Computed values

Q: What does r2SCAN on HSE06 geometries give for a Mg–Si defect pair (Mg_Si–Si_C) in 4H-silicon carbide (4H polytype, charge -1, spin 1/2, on the quasi-cubic site of C and the quasi-cubic site of Si, about C3v symmetry, nucleus: Mg with 4 C at 2.03 to 2.41 Å and 4 Si at 2.40 to 2.64 Å, part of the defect, 2.4 Å from the atom with the most spin) (remark: the isotropic part lacks core polarization)?
A: The isotropic ²⁵Mg hyperfine coupling a is 1.85 MHz and the axial ²⁵Mg hyperfine coupling b (A∥ = a + 2b) is -2.60 MHz.

Task: estimate the HSE06 hybrid DFT result for a Mg–S defect pair (Mg_Si–S_O) in low quartz (silica) (charge -1, spin 1/2, about C1 symmetry, nucleus: Mg with 3 O at 1.83 to 1.89 Å and 1 S at 2.53 Å, part of the defect, 2.53 Å from the atom with the most spin) (remark: the isotropic part lacks core polarization).
Answer: isotropic ²⁵Mg hyperfine coupling a 1.28 MHz and axial ²⁵Mg hyperfine coupling b (A∥ = a + 2b) -0.11 MHz

Task: estimate the DD-PBE0 on HSE06 geometries result for Mg on B's site next to interstitial H in h-BN (P63/mmc) (at the measured lattice, charge +1, spin 1/2, about C1 symmetry, nucleus: Mg with 4 N at 1.96 to 2.12 Å and 1 H at 2.12 Å, part of the defect, 2.0 Å from the atom with the most spin) (remark: the isotropic part lacks core polarization).
Answer: isotropic ²⁵Mg hyperfine coupling a 8.37 MHz and axial ²⁵Mg hyperfine coupling b (A∥ = a + 2b) -0.59 MHz

Q: What does PBEsol on HSE06 geometries give for Na on Mg's site in MgO (Fm-3m) (charge 0, spin 1/2, about Cs symmetry, nucleus: Mg with 6 O at 2.02 to 2.13 Å, 2.13 Å from the atom with the most spin) (remark: HSE06, which gave the structure, may spread the hole too far; its structure isn't quite that of the measured centre; the isotropic part lacks core polarization)?
A: The isotropic ²⁵Mg hyperfine coupling a is 2.01 MHz and the axial ²⁵Mg hyperfine coupling b (A∥ = a + 2b) is -0.36 MHz.

Task: estimate the DD-PBE0 on HSE06 geometries result for Mg on Al's site next to a vacancy of N in wurtzite AlN (P63mc) (charge -1, spin 1/2, about Cs symmetry, nucleus: Mg with 3 N at 2.03 to 2.07 Å, part of the defect, 3.0 Å from the atom with the most spin) (remark: the isotropic part lacks core polarization).
Answer: isotropic ²⁵Mg hyperfine coupling a 0.47 MHz and axial ²⁵Mg hyperfine coupling b (A∥ = a + 2b) -0.75 MHz